First-principles data

Task: estimate the DFT-HSE06 result for the point defect Au_Zr in baddeleyite (ZrO2) (charge +2, spin 1/2, about C1 symmetry, nucleus: O with 1 Au at 2.07 Å and 3 Zr at 2.25 to 2.61 Å, 2.56 Å from the atom with the most spin).
Answer: principal ¹⁷O hyperfine value (smallest in size) -1.25 MHz, principal ¹⁷O hyperfine value (middle in size) -2.39 MHz, principal ¹⁷O hyperfine value (largest in size) -30.9 MHz and core-polarization part of the isotropic ¹⁷O hyperfine coupling 8.42 MHz

Q: What does G₀W₀@r2SCAN + r2SCAN relaxation energies give for gold incorporated on the cerium sublattice in ceria (CeO2) (remark: spin-orbit coupling matters here, and is left out; less sure for a partly filled d or f shell; r2SCAN misplaces the host's 4f levels; the host's gap may be too narrow; a doubtful quasiparticle; not converged with the cell's size; not checked against measurements)?
A: The transition level above valence band (+1/-1) is 1.06 eV.